DFT results

Task: estimate the PET-OMat-S (machine-learned potential) result for Ru4RhAl5 (space group P4/mmm, No. 123).
Answer: volume 14 Å³/atom

Task: estimate the r2SCAN+D3(BJ) result for Bi3AsTe6 (space group R3m, No. 160).
Answer: volume 33 Å³/atom

Task: estimate the r2SCAN+rVV10 result for In3SbSe2 (space group Immm, No. 71) (P = 0.5 GPa).
Answer: volume 25 Å³/atom

Q: What does r2SCAN+rVV10 give for MnNi2 (space group Fd-3m, No. 227) (remark: not the ground state)?
A: The volume is 12 Å³/atom.

Task: estimate the r2SCAN result for MgCd2Zn3S6 (space group P3m1).
Answer: volume 22 Å³/atom

Q: What does HSE06 give for LaAg4Al2 (space group I4/mmm, No. 139)?
A: The volume is 20 Å³/atom.

Q: What does PBEsol give for Zr2TiO (space group C2/c, No. 15)?
A: The volume is 16 Å³/atom.

Q: What does SCAN0 give for Sr3Ag2Mg2P4 (space group P-3m1, No. 164)?
A: The volume is 23 Å³/atom.

Q: What does HSE06 give for Sc6NiPd2Zn3 (space group Cmmm, No. 65)?
A: The volume is 18 Å³/atom.

Task: estimate the optPBE-vdW result for MgVGe (space group P4/nmm, No. 129).
Answer: volume 17 Å³/atom

Task: estimate the PET-MAD-S 1.6 (machine-learned potential) result for MgBeCd4Se2Te4 (space group C2, No. 5).
Answer: volume 30 Å³/atom

Task: estimate the rVV10 result for TaWNb2S8 (space group P3m1, No. 156).
Answer: volume 20 Å³/atom

Task: estimate the HSE06 result for Ba4Au (space group Pm-3m, No. 221).
Answer: volume 58 Å³/atom

Q: What does rev-vdW-DF2 give for Te2Se (space group R3m)?
A: The volume is 31 Å³/atom.

Task: estimate the LDA result for Cd4ZnS3Se2 (space group Imm2, No. 44).
Answer: volume 24 Å³/atom

Q: What does PET-OMAD-S (machine-learned potential) give for Mg4SeO3 (space group Pm-3m, No. 221)?
A: The volume is 13 Å³/atom.

Q: What does r2SCAN give for Na3PS3 (space group R3m, No. 160)?
A: The volume is 22 Å³/atom.

Task: estimate the r2SCAN+SOC result for Nb4Rh4Sn3Sb (space group P-43m).
Answer: volume 20 Å³/atom

Q: What does r2SCAN give for RbReCl6 (space group R-3) (+0.5% biaxial strain in the (10-10) plane)?
A: The volume is 27 Å³/atom.

Q: What does PET-MAD-S 1.6 (machine-learned potential) give for Sr4MgS5 (space group I4/mmm)?
A: The volume is 26 Å³/atom.

Task: estimate the r2SCAN+rVV10 result for AuCu6Ge (space group P-6m2, No. 187).
Answer: volume 13 Å³/atom

Task: estimate the SOGGA11 result for ordered W0.5Mo2.5Al (space group P-4m2, No. 115).
Answer: volume 15 Å³/atom

Q: What does r2SCAN give for Mg3Hf2TiIr3Al3 (space group Imm2)?
A: The volume is 16 Å³/atom.

Q: What does PET-OMAD-S (machine-learned potential) give for Lu2Sc4Bi3Te3 (space group C2/m, No. 12)?
A: The volume is 26 Å³/atom.

Q: What does r2SCAN+D3(BJ) give for HfSnS4 (space group Cm, No. 8)?
A: The volume is 23 Å³/atom.

Q: What does HSE06 give for AgMnAlTe3 (space group Cm, No. 8) (remark: not the ground state)?
A: The volume is 31 Å³/atom.

Task: estimate the HSE06 result for W3TiRh2 (space group Fmm2).
Answer: volume 16 Å³/atom

Q: What does HSEsol give for W2GeP (space group P4mm, No. 99)?
A: The volume is 14 Å³/atom.

Task: estimate the PBEsol result for Ca4P2ClBr (space group P2/m).
Answer: volume 25 Å³/atom

Q: What does HSE06+D3(BJ) give for Bi3SbS4Br4 (space group P1, No. 1) (-1.2% equibiaxial strain in (100))?
A: The volume is 26 Å³/atom.

Task: estimate the AM05 result for ordered Mg0.75Cd0.25O (space group P-6m2, No. 187).
Answer: volume 13 Å³/atom

Task: estimate the PBEsol result for Cu4Zn2Sn2Se7S (space group P1, No. 1) (P = 4.5 GPa).
Answer: volume 21 Å³/atom